Ti2AgAl [P4/mmm] | r²SCAN | intraband plasma frequency: 3.76 eV | √⟨v_F²⟩: 3.91 ×10⁵ m/s | figure of merit ρ_0λ: 15.0 ×10⁻¹⁶ Ω m² | minimum plasma frequency: 2.03 eV | ħω_p (max): 4.38 eV | product of resistivity and electron mean free path along the most favourable axis: 11.5 ×10⁻¹⁶ Ω m²
PtAg6Au8 [R-3] | r²SCAN | intraband plasma frequency: 5.36 eV | √⟨v_F²⟩: 8.55 ×10⁵ m/s | figure of merit ρ_0λ: 15.8 ×10⁻¹⁶ Ω m² | minimum plasma frequency: 5.06 eV | ħω_p (max): 5.50 eV | product of resistivity and electron mean free path along the most favourable axis: 15.4 ×10⁻¹⁶ Ω m²